Calculated properties

compound, space group, theory, mean imaginary part of the interband dielectric function from 800 to 2500 nm
YIrP, I41md, r2SCAN, 22
CuGaTiZn, #47, r2SCAN, 34
Rh2Pt3, I4/mmm, r2SCAN, 90
Lu4CoB13, P4/mnc, r2SCAN, 33
AlGe, Imm2, r2SCAN, 3.5
Ca2Co3Ir2B4, Fmmm, r2SCAN, 29
C4PtSc3, #71, r2SCAN, 17
Ni20P13Zr6, #174, r2SCAN, 35
AgCuPt, #107, r2SCAN, 21
BaSrGaAl, Amm2, r2SCAN, 18
GeSr2Zn2, #12, r2SCAN, 22
AlBa2Si, #38, r2SCAN, 13